We ran PBEsol on HSE06 geometries on an O vacancy (charge 0; 1.8 Å into the amorphous SiO2 from the interface; nearest its centre are Si at 1.4 Å, Si at 1.4 Å and O at 2.4 Å) in a stack of SiO₂/Si₀.₇₅Ge₀.₂₅(001) stack with the Si₀.₇₅Ge₀.₂₅ coherently strained to silicon (remark: atoms' shifts narrowly missed their lab check; one small model of the interface; the alloy is an ordered stand-in) and found that its defect-induced Si 2p core-level binding energy shift (initial-state approximation, single atom at 1.4 Å from the defect centre, lower-valued of 2 groups there) is -0.27 eV, its defect-induced initial-state Si 2p binding-energy shift for one atom 1.4 Å from the defect center (higher-valued of 2 site types at that distance) is -0.09 eV, its defect-induced initial-state O 1s core-level shift for one atom 2.4 Å from the defect center is 0.07 eV, its defect-induced initial-state O 1s core-level shift for one atom 2.5 Å from the defect center is 0.03 eV, its defect-induced O 1s core-level binding energy shift (initial-state approximation, single atom at 2.6 Å from the defect centre, lower-valued of 2 groups there) is -0.08 eV and its defect-induced initial-state O 1s binding-energy shift for one atom 2.6 Å from the defect center (higher-valued of 2 site types at that distance) is -0.01 eV.